First-principles data

r²SCAN gives Sc2MnC2 (010) (space group No. 12) (9.3 Å film) a mean nearest-neighbor separation of 1.992 angstrom, a height difference between the highest and lowest nuclei in the film of 7.116 angstrom and a minimum distance between any two atoms of 1.793 angstrom. HSE06 predicts that a (11-20) film of LiBr (about 8 Å thick, with F for the outermost Br) has a calculated energy band gap of 5.93 eV. r²SCAN gives HfCoSi (space group No. 62) a near-Fermi-level density of states (DOS, window half-width ≈ 0.4 eV) of 0.639 states/eV per atom. HSE06 gives a neutral missing oxygen atom (VO) (site 1 of 3) in CaRuPb2O6 (space group No. 14) (40-atom cell, from the pure elements) (remark: doubtful: it includes the strain energy of another functional's geometry) a formation enthalpy of 1.11 eV. r²SCAN gives PdAu2In (space group No. 123) a near-Fermi-level density of states (DOS, window half-width ≈ 0.4 eV) of 0.388 states/eV per atom. optPBE-vdW gives Mn5Ge (space group No. 65) (remark: doubtful) a net magnetization of 0.50 μB/atom. r²SCAN gives Sn substituting for Si in Au4Si (space group C2221) (1 in 6) an energy of substitution of 0.43 eV. r2SCAN-L gives a (100) film of NiAgZn4 (about 13 Å thick ({001} on the underlying tetragonal axes)) a near-Fermi-level density of states (DOS, window half-width ≈ 0.2 eV) of 0.307 states/eV per atom. r2SCAN+D3(BJ)-ATM gives silicon-site sodium (NaSi) in Mn5Si3-type Y5Si3 (16.7% Na) a near-Fermi-level density of states (DOS, window half-width ≈ 0.4 eV) of 0.741 states/eV per atom. PET-OMAD-S+D3(BJ) (machine-learned potential) gives Al4GaP2As3 (space group No. 8) a GH of 38.76 GPa, a polycrystalline Young's modulus (Hill) of 99.72 GPa, a Γ-point frequency of the computational cell's topmost phonon branch of 437.5 1/cm, a formation energy referenced to the Imm2 phases of Al5P2As3 and Ga5P2As3 of 0.64 meV/atom, a VRH Poisson's ratio of 0.286 and a Vickers hardness predicted by an empirical model of 5.852 GPa. PBEsol gives copper-site lithium (LiCu) (site 5 of 5) in PtCu5 (space group No. 8) (1 in 30) an energy of substitution of -0.49 eV. r²SCAN predicts that strontium-site barium (BaSr) in Sr2IrAuC (space group No. 123) (1 in 12) has an energy of substitution of 0.21 eV. PBEsol predicts that Ta substituting for Ti in HfTiMoSi6 (space group P2) (1 in 4) has a near-Fermi-level density of states (DOS, window half-width ≈ 0.4 eV) of 0.286 states/eV per atom. HISS gives Zr2Fe3Si (10-10) (space group No. 194) (12.8 Å film) a net magnetization of 1.02 μB/atom. PBEsol gives the (100) surface of Ti5WGe2Si2 (space group Cmmm) (5.3 Å film) a calculated energy band gap of 0.00 eV. HSE06 gives a neutral Mg vacancy in Li2MgZnN2 (space group R3m) (24-atom cell, from the pure elements) (remark: doubtful: it includes the strain energy of another functional's geometry) a formation enthalpy of 5.37 eV.